Calculated properties

Within r2SCAN with half a core hole, an O atom (neighbours Ga at 1.90 Å (which has 5 O), Zn at 1.91 Å (5 O), In at 2.08 Å (5 O); 2.57 Å from the defect) at an O vacancy (charge +2; the missing O was bonded to 3 In and 1 Zn; nearest metals In at 2.4 Å, In at 2.5 Å, In at 2.6 Å, Zn at 2.8 Å and In at 3.5 Å) in amorphous oxide with a metal composition of In:Ga:Zn = 3:1:2 (1 eV broadening applied, energy calibrant: measured ZnO peak) (remark: not checked against measurements; a learned potential made the glass) is found to have an O K-edge σ_abs at peak 1 of 4 of 1.30 Mb, an O K-edge XAS peak cross-section (peak 2 of 4) of 0.67 Mb, an oxygen K-edge X-ray absorption cross section at peak 3 of 4 of 0.79 Mb and an absolute height of the 4th of 4 oxygen K-edge XAS peaks of 0.60 Mb.
Within LAK with a full core hole on r2SCAN geometries, an O atom (neighbours Ga at 1.82 Å (which has 4 O), Zn at 1.96 Å (4 O), Zn at 1.98 Å (4 O)) in amorphous In-Ga-Zn oxide (In:Ga:Zn = 1:1:4) (defect-free, quenched sample 1, 1 eV broadening, energy scale calibrated to ZnO's measured peak) (remark: not checked against measurements; a learned potential made the glass) is found to have an O K-edge σ_abs at peak 1 of 3 of 1.06 Mb, an O K-edge XAS peak cross-section (peak 2 of 3) of 0.99 Mb and an oxygen K-edge X-ray absorption cross section at peak 3 of 3 of 0.40 Mb.
Within r2SCAN with half a core hole, an O atom (neighbours Ga at 1.85 Å (which has 4 O), Zn at 1.92 Å (4 O), Zn at 1.93 Å (4 O)) in amorphous oxide with a metal composition of In:Ga:Zn = 1:3:2 (melt-quench model no. 2, without defects, 1 eV smearing, energy calibration from the experimental ZnO peak position) (remark: not checked against measurements; a learned potential made the glass) is found to have an O K-edge σ_abs at peak 1 of 3 of 1.15 Mb, an O K-edge XAS peak cross-section (peak 2 of 3) of 0.99 Mb and an oxygen K-edge X-ray absorption cross section at peak 3 of 3 of 0.77 Mb.
An O atom (neighbours Zn at 1.95 Å (which has 4 O), In at 2.06 Å (5 O), In at 2.16 Å (5 O), In at 2.64 Å (6 O)) in amorphous oxide with a metal composition of In:Ga:Zn = 2:1:2 (melt-quench model no. 4, without defects, 1 eV smearing, energy calibration from the experimental ZnO peak position) was studied in r2SCAN with half a core hole (remark: not checked against measurements; a learned potential made the glass), where its O K-edge σ_abs at peak 1 of 3 equals 0.96 Mb, its O K-edge XAS peak cross-section (peak 2 of 3) equals 0.92 Mb and its oxygen K-edge X-ray absorption cross section at peak 3 of 3 equals 0.35 Mb.